Q: What does rev-vdW-DF2 give for Al(CH3CH(CH2)CH3)2(CH2CHCH2) adsorbed on Al/Ir-terminated IrAl(110) (remark: a pose with a barely broken bond is lower; some starts fell apart, so it may be short-lived)?
A: The shortest Al–Ir bond length between adsorbate and surface is 2.54 Å, the shortest bond from adsorbate Al to surface Al is 2.83 Å, the shortest C–Al bond length between adsorbate and surface is 2.26 Å, the shortest C–Ir bond length between adsorbate and surface is 2.21 Å, the longest Al–C bond in the adsorbed species is 2.23 Å and the maximum C-C bond length within the adsorbate is 1.53 Å.